DFT results

β-N4Si3, B(Si)–B(Si) complex by r2SCAN => E(-1/-2) - E_VBM 1.37 eV
H2O2Sr in Pnma, V(Sr) center by HSE06 => E(+3/+2) - E_VBM 0.63 eV, E_CBM - E(+3/+2) 5.29 eV, E(+2/+1) - E_VBM 0.70 eV, E_CBM - E(+2/+1) 5.22 eV, E(+1/0) - E_VBM 2.16 eV, E_CBM - E(+1/0) 3.76 eV
MgZn3O4 in Cm, O vacancy, site 2a at 0.31 0 0.3 by r²SCAN with HSE06 band edges (remark: further charges may be stable) => E(+2/0) - E_VBM 1.72 eV, E_CBM - E(+2/0) 1.35 eV
MgCd4Te5 in I-4m2, Te vacancy, site 2c at 0 0.5 0.25 by HSE06 => E(+2/0) - E_VBM 1.10 eV, E_CBM - E(+2/0) 0.76 eV, E(0/-2) - E_VBM 1.80 eV, E_CBM - E(0/-2) 0.06 eV
Ba2ZnGe2O7 in P-421m, Al on Ge's site by HSE06 => E(+1/0) - E_VBM 0.77 eV, E_CBM - E(+1/0) 4.27 eV, E(0/-1) - E_VBM 1.16 eV, E_CBM - E(0/-1) 3.88 eV
YZnPO in R-3m, P vacancy by HSE06 => E(-2/-3) - E_VBM 1.48 eV, E_CBM - E(-2/-3) 0.57 eV
Al4O7Sn in Pmn2_1, Al(i) center by DD-RSH-CAM (remark: further charges may be stable) => E(+3/+2) - E_VBM 2.22 eV, E_CBM - E(+3/+2) 4.00 eV, E(+2/+1) - E_VBM 3.30 eV, E_CBM - E(+2/+1) 2.92 eV
AsCdP in I2_12_12_1, O(P) center by HSE06 => E(+1/0) - E_VBM 1.13 eV, E_CBM - E(+1/0) 0.01 eV
Ba3S4SnTe in Cmcm, F(S) center, 8f site, fractional coordinates 0, 0.11, 0.55 by HSE06 => E(+1/-1) - E_VBM 1.21 eV, E_CBM - E(+1/-1) 1.55 eV
Li2In2SiSe6 in Cc, interstitial H by HSE06 => E(+1/-1) - E_VBM 2.05 eV, E_CBM - E(+1/-1) 0.40 eV
Ca5P8 in C2/m, Ge(P) center, site multiplicity 4, Wyckoff letter i, coordinates 0.45, 0, 0.34 by r²SCAN with HSE06 band edges => E(+1/-1) - E_VBM 0.20 eV, E_CBM - E(+1/-1) 1.68 eV
Ca2Li4MgN6Si2 in C2/m, V(N) center, Wyckoff position 8j (0.18, 0.14, 0.25) by r²SCAN with HSE06 band edges (remark: further charges may be stable) => E(0/-1) - E_VBM 3.87 eV, E_CBM - E(0/-1) 0.72 eV, E(-1/-3) - E_VBM 4.08 eV, E_CBM - E(-1/-3) 0.51 eV
CsErCdTe3 in Cmcm, interstitial H by r²SCAN+rVV10 with HSE06 band edges (remark: further charges may be stable; 4f levels left out) => E(+1/-1) - E_VBM 0.94 eV, E_CBM - E(+1/-1) 1.26 eV
BaMg5Bi4 in P-3m1, Bi vacancy, site 2d at 1/3 2/3 0.4 by DD-RSH-CAM => E(+1/0) - E_VBM 0.56 eV, E_CBM - E(+1/0) 0.00 eV
wurtzite SeZn in P6_3mc, As(Se) center by HSE06 (remark: further charges may be stable) => E(+1/0) - E_VBM 0.20 eV, E_CBM - E(+1/0) 2.25 eV, E(0/-1) - E_VBM 0.61 eV, E_CBM - E(0/-1) 1.84 eV; vs experimental value: SeZn (F-43m): defect level above the valence band 105 meV, or 0.105 eV (for As, acceptor, Se site, approximate), defect level above the valence band 0.7 eV (for As, acceptor, on Se site)
Ga7Se10 in R32, Cl(Se) center, Wyckoff position 9d at (0.59, 0, 0) by HSE06 (remark: further charges may be stable) => E(+1/-1) - E_VBM 1.81 eV, E_CBM - E(+1/-1) 0.75 eV
As4Ca3Cu2Zn2 in P-3m1, Li(Zn) center by HSE06 => E(0/-1) - E_VBM 0.00 eV, E_CBM - E(0/-1) 0.67 eV
CaO4Sr3 in Cmmm, Ca(i) center by r²SCAN with HSE06 band edges (remark: further charges may be stable) => E(+2/+1) - E_VBM 4.72 eV, E_CBM - E(+2/+1) 0.09 eV, E(+1/0) - E_VBM 4.79 eV, E_CBM - E(+1/0) 0.02 eV
half-Heusler RuSbTa, Ge(Sb) center by r²SCAN with HSE06 band edges => E(0/-1) - E_VBM 0.01 eV, E_CBM - E(0/-1) 1.28 eV
Cd4S3Se in Pmn2_1, H(i) center by HSE06 (remark: further charges may be stable) => E(+1/-1) - E_VBM 1.99 eV, E_CBM - E(+1/-1) 0.06 eV
HgMg2Se3 in Cc, V(Hg) center by r²SCAN+rVV10 with HSE06 band edges => E(-1/-2) - E_VBM 1.36 eV, E_CBM - E(-1/-2) 0.84 eV
Ga4LaNaS8 in Fddd, Ga(La) center, Wyckoff site 8b, x = 0.12, y = 0.12, z = 0.62 by r²SCAN with HSE06 band edges (remark: further charges may be stable) => E(-1/-2) - E_VBM 1.81 eV, E_CBM - E(-1/-2) 1.41 eV
CaMg(AsO4)F in C2/c, interstitial H by r²SCAN with HSE06 band edges => E(+1/-1) - E_VBM 4.48 eV, E_CBM - E(+1/-1) 1.84 eV
InVO4 in Cmcm, interstitial H by r²SCAN with HSE06 band edges => E(+1/0) - E_VBM 3.32 eV, E_CBM - E(+1/0) 1.39 eV
zinc-blende BeS in F-43m, Cu(Be) center by r²SCAN with HSE06 band edges (remark: further charges may be stable) => E(0/-1) - E_VBM 2.07 eV, E_CBM - E(0/-1) 2.02 eV
AgC3N5O5 in P2_1/c, V(O) center, 4e Wyckoff site, (x, y, z) = (0.1, 0.66, 0.47) by HSE06 => E(+1/0) - E_VBM 0.40 eV, E_CBM - E(+1/0) 2.29 eV
AlN, C(N)–O(N) complex by PBE0 => E(+2/+1) - E_VBM 0.59 eV, E(+1/0) - E_VBM 1.51 eV, E(0/-2) - E_VBM 5.94 eV
N6Sc5Y in C2/m, Mg(Y) center by r²SCAN with HSE06 band edges => E(0/-1) - E_VBM 0.00 eV, E_CBM - E(0/-1) 0.95 eV
Cu2CdGeTe3S in Cm, In on Cd's site by DD-RSH-CAM => E(+1/0) - E_VBM 0.88 eV, E_CBM - E(+1/0) 0.02 eV
BeS5Zn4 in I-4m2, V(Be) center by r²SCAN with HSE06 band edges => E(-1/-2) - E_VBM 1.21 eV, E_CBM - E(-1/-2) 2.54 eV
β-Ga2O3, S(O)–Sn(Ga) complex by r2SCAN (remark: S_O–Sn_Ga(+5) may not be converged) => E(+5/+3) - E_VBM -0.15 eV
monoclinic GaAlO3 in C2/m, N on O's site, site 4i at 0.5 0 0.24 by HSE06 => E(+1/0) - E_VBM 1.48 eV, E_CBM - E(+1/0) 3.71 eV, E(0/-1) - E_VBM 3.05 eV, E_CBM - E(0/-1) 2.14 eV